Calculated properties

CaLaNi8B2 (space group P6/mmm) by r2SCAN meta-GGA -> occupation n_5d per La atom 2.6, centroid of the occupied La 5d PDOS (E_F = 0) -2.63 eV, occupation n_4f per La atom 0.3, centroid of the occupied La 4f PDOS (E_F = 0) -1.66 eV, occupation n_3d per Ni atom 8.9, centroid of the occupied Ni 3d PDOS (E_F = 0) -1.97 eV
CaSc2SiN4 (space group Cmcm) by r2SCAN meta-GGA -> occupation n_3d per Sc atom 1.4, barycentre of the filled part of the Sc 3d band referenced to the valence band edge E_v -2.36 eV, occupation n_3p per Si atom 1.1, barycentre of the filled part of the Si 3p band referenced to the valence band edge E_v -4.79 eV, occupation n_2p per N atom 4.4, barycentre of the filled part of the N 2p band referenced to the valence band edge E_v -2.56 eV
TiPdCu (space group Pnma) by r2SCAN meta-GGA -> occupation n_3d per Ti atom 2.8, centroid of the occupied Ti 3d PDOS (E_F = 0) -2.24 eV, occupation n_4d per Pd atom 9.2, centroid of the occupied Pd 4d PDOS (E_F = 0) -3.80 eV, occupation n_3d per Cu atom 9.7, centroid of the occupied Cu 3d PDOS (E_F = 0) -3.27 eV
ordered Mg0.75Zn0.25In3 (space group P4/mmm) by r2SCAN meta-GGA -> occupation n_3d per Zn atom 10, centroid of the occupied Zn 3d PDOS (E_F = 0) -7.47 eV, occupation n_5s per In atom 1.3, centroid of the occupied In 5s PDOS (E_F = 0) -4.90 eV, occupation n_5p per In atom 2.1, centroid of the occupied In 5p PDOS (E_F = 0) -3.52 eV
CaPdF6 (space group R-3) by r2SCAN meta-GGA -> occupation n_4d per Pd atom 7.5, barycentre of the filled part of the Pd 4d band referenced to the valence band edge E_v -3.24 eV, occupation n_2p per F atom 5.6, barycentre of the filled part of the F 2p band referenced to the valence band edge E_v -2.48 eV
Mn2NbV3O12 (space group P1) by r²SCAN+U -> occupation n_2p per O atom 4.8, barycentre of the filled part of the O 2p band referenced to the valence band edge E_v -3.70 eV
Ag3NbTe4 (space group P-43m) by r²SCAN+rVV10 -> occupation n_4d per Ag atom 9.8, barycentre of the filled part of the Ag 4d band referenced to the valence band edge E_v -4.45 eV, occupation n_4d per Nb atom 4.3, barycentre of the filled part of the Nb 4d band referenced to the valence band edge E_v -2.43 eV, occupation n_5s per Te atom 1.8, barycentre of the filled part of the Te 5s band referenced to the valence band edge E_v -11.22 eV
YbAgF4 (space group I4/mcm) by r2SCAN meta-GGA -> occupation n_4d per Ag atom 9.9, barycentre of the filled part of the Ag 4d band referenced to the valence band edge E_v -0.98 eV, occupation n_5d per Yb atom 0.9, barycentre of the filled part of the Yb 5d band referenced to the valence band edge E_v -4.94 eV, occupation n_4f per Yb atom 13.1, barycentre of the filled part of the Yb 4f band referenced to the valence band edge E_v -1.77 eV
Li3BiS3 (space group R-3) by r2SCAN meta-GGA -> occupation n_6s per Bi atom 1.9, barycentre of the filled part of the Bi 6s band referenced to the valence band edge E_v -9.65 eV, occupation n_6p per Bi atom 2.1, occupation n_3p per S atom 5.1, barycentre of the filled part of the S 3p band referenced to the valence band edge E_v -1.81 eV
AgAl(SeO3)2 (space group Pna21) by r2SCAN meta-GGA -> occupation n_4d per Ag atom 9.9, barycentre of the filled part of the Ag 4d band referenced to the valence band edge E_v -1.60 eV, occupation n_3p per Al atom 0.8, barycentre of the filled part of the Al 3p band referenced to the valence band edge E_v -5.58 eV, occupation n_4p per Se atom 2.1, barycentre of the filled part of the Se 4p band referenced to the valence band edge E_v -5.64 eV
BaCeI2Br2 (space group C2/c) by r²SCAN+U -> occupation n_5p per Ba atom 5.8, barycentre of the filled part of the Ba 5p band referenced to the valence band edge E_v -15.50 eV, occupation n_5d per Ce atom 1.7, barycentre of the filled part of the Ce 5d band referenced to the valence band edge E_v -3.80 eV, occupation n_4f per Ce atom 1.4, barycentre of the filled part of the Ce 4f band referenced to the valence band edge E_v -0.99 eV
LaAsO (space group P21/m) by r2SCAN meta-GGA -> occupation n_5d per La atom 1.3, centroid of the occupied La 5d PDOS (E_F = 0) -3.95 eV, occupation n_4f per La atom 0.2, centroid of the occupied La 4f PDOS (E_F = 0) -3.14 eV, occupation n_4s per As atom 1.7, centroid of the occupied As 4s PDOS (E_F = 0) -10.77 eV
La2Rh5P2 (space group P4/mmm) by r2SCAN meta-GGA -> occupation n_5d per La atom 2.1, centroid of the occupied La 5d PDOS (E_F = 0) -3.03 eV, occupation n_4f per La atom 0.3, centroid of the occupied La 4f PDOS (E_F = 0) -2.13 eV, occupation n_4d per Rh atom 8.3, centroid of the occupied Rh 4d PDOS (E_F = 0) -2.69 eV
Ti4CuAuN2 (space group P-6m2) by r2SCAN meta-GGA -> occupation n_3d per Ti atom 2.7, centroid of the occupied Ti 3d PDOS (E_F = 0) -2.50 eV, occupation n_3d per Cu atom 9.7, centroid of the occupied Cu 3d PDOS (E_F = 0) -3.06 eV, occupation n_5d per Au atom 9.6, centroid of the occupied Au 5d PDOS (E_F = 0) -4.97 eV
PuBr5Cl (space group Cm) by r²SCAN+rVV10 -> occupation n_6d per Pu atom 2.3, occupation n_5f per Pu atom 5.0, centroid of the occupied Pu 5f PDOS (E_F = 0) -1.36 eV, occupation n_4p per Br atom 5.1, centroid of the occupied Br 4p PDOS (E_F = 0) -1.77 eV, occupation n_3p per Cl atom 5.3
Nb6SnSb (space group Amm2) by r2SCAN meta-GGA -> occupation n_4d per Nb atom 4.3, centroid of the occupied Nb 4d PDOS (E_F = 0) -2.12 eV, occupation n_5s per Sn atom 1.2, centroid of the occupied Sn 5s PDOS (E_F = 0) -8.63 eV, occupation n_5p per Sn atom 2.9, centroid of the occupied Sn 5p PDOS (E_F = 0) -3.37 eV
PtHBr (space group Ama2) by r²SCAN+rVV10 -> occupation n_5d per Pt atom 8.8, barycentre of the filled part of the Pt 5d band referenced to the valence band edge E_v -2.25 eV, occupation n_1s per H atom 1.0, barycentre of the filled part of the H 1s band referenced to the valence band edge E_v -6.32 eV, occupation n_4p per Br atom 5.3, barycentre of the filled part of the Br 4p band referenced to the valence band edge E_v -2.85 eV
LaMg2AuSn (space group I4mm) by r2SCAN meta-GGA -> occupation n_5d per La atom 2.2, centroid of the occupied La 5d PDOS (E_F = 0) -1.95 eV, occupation n_4f per La atom 0.2, centroid of the occupied La 4f PDOS (E_F = 0) -1.36 eV, occupation n_5d per Au atom 9.7, centroid of the occupied Au 5d PDOS (E_F = 0) -4.91 eV
Yb(OH)2Cl (space group P21/m) by r²SCAN+rVV10 -> occupation n_1s per H atom 0.3, barycentre of the filled part of the H 1s band referenced to the valence band edge E_v -5.70 eV, occupation n_3p per Cl atom 5.5, barycentre of the filled part of the Cl 3p band referenced to the valence band edge E_v -1.43 eV
Ce2SiO4Te (space group Pbcm) by r²SCAN+U -> occupation n_2p per O atom 5.0, barycentre of the filled part of the O 2p band referenced to the valence band edge E_v -4.86 eV, occupation n_5s per Te atom 1.7, barycentre of the filled part of the Te 5s band referenced to the valence band edge E_v -10.28 eV, occupation n_5p per Te atom 4.6, barycentre of the filled part of the Te 5p band referenced to the valence band edge E_v -1.61 eV
C6H9N5O4 (space group P-1) by r²SCAN+rVV10 -> occupation n_2p per N atom 3.9, barycentre of the filled part of the N 2p band referenced to the valence band edge E_v -4.92 eV
MoSe4Cl (space group P-1) by r²SCAN+rVV10 -> occupation n_4d per Mo atom 5.1, occupation n_4p per Se atom 4.0, barycentre of the filled part of the Se 4p band referenced to the valence band edge E_v -3.19 eV, occupation n_3p per Cl atom 5.5, barycentre of the filled part of the Cl 3p band referenced to the valence band edge E_v -1.84 eV
Ba3CuRu2O9 (space group P21/m) by r2SCAN meta-GGA -> occupation n_5p per Ba atom 5.9, barycentre of the filled part of the Ba 5p band referenced to the valence band edge E_v -11.21 eV, occupation n_3d per Cu atom 9.2, barycentre of the filled part of the Cu 3d band referenced to the valence band edge E_v -2.20 eV, occupation n_4d per Ru atom 5.7, barycentre of the filled part of the Ru 4d band referenced to the valence band edge E_v -4.13 eV
chromium orthovanadate (space group C2/m) by r²SCAN+U -> occupation n_3d per Cr atom 4.0, barycentre of the filled part of the Cr 3d band referenced to the valence band edge E_v -2.69 eV, occupation n_3d per V atom 2.9, barycentre of the filled part of the V 3d band referenced to the valence band edge E_v -4.65 eV, occupation n_2p per O atom 4.8, barycentre of the filled part of the O 2p band referenced to the valence band edge E_v -3.93 eV